compound, space group, case, method, remark, result
Ti3Te, -, "(111)-oriented film, approximately 7 Å thick, with Zr on the outermost Ti sites", GGA-PBEsol, -, average nearest-neighbor distance ⟨d_NN⟩ 2.876 Å; z_max − z_min of the atomic positions 5.493 Å; substituent–host NN distance in the slab 2.906 Å
CrFeCoGa, F-43m, "(110) surface, 8.0 Å film", GGA-PBEsol, doubtful, average nearest-neighbor distance ⟨d_NN⟩ 2.344 Å; film thickness (nucleus to nucleus) 6.486 Å; minimum nearest-neighbour distance 2.248 Å
(10-11)-oriented SrLa2 surface, No. 164, t_film = 18.6 Å, r²SCAN, -, average nearest-neighbor distance ⟨d_NN⟩ 3.683 Å; film thickness (nucleus to nucleus) 16.92 Å; minimum nearest-neighbour distance 3.515 Å
LaAg2Zn, -, "(11-20)-oriented film, thickness ≈ 11 Å, indices referred to the ordered cell, Li substituted for the outermost Ag", GGA-PBEsol, -, average nearest-neighbor distance ⟨d_NN⟩ 2.754 Å; z_max − z_min of the atomic positions 10.09 Å; substituent–host NN distance in the slab 2.648 Å
(100)-oriented ScGaAl surface, No. 62, t_film = 9.9 Å, r²SCAN, -, average nearest-neighbor distance ⟨d_NN⟩ 2.637 Å; film thickness (nucleus to nucleus) 9.387 Å; minimum nearest-neighbour distance 2.495 Å
La2Pd6P, -, "(0001) film, about 11 Å thick (on the ordered crystal's own axes), with Cu for the outermost Pd", GGA-PBEsol, -, average nearest-neighbor distance ⟨d_NN⟩ 2.534 Å; z_max − z_min of the atomic positions 8.798 Å; substituent–host NN distance in the slab 2.312 Å
Zr2Sn, -, "(100)-oriented film, approximately 8 Å thick, with Pb on the outermost Sn sites", GGA-PBEsol, -, average nearest-neighbor distance ⟨d_NN⟩ 2.925 Å; z_max − z_min of the atomic positions 6.687 Å; substituent–host NN distance in the slab 3.011 Å
(100)-oriented Y2ZrCo2 surface, No. 71, t_film = 7.5 Å, r²SCAN, -, average nearest-neighbor distance ⟨d_NN⟩ 2.530 Å; film thickness (nucleus to nucleus) 5.743 Å; minimum nearest-neighbour distance 2.156 Å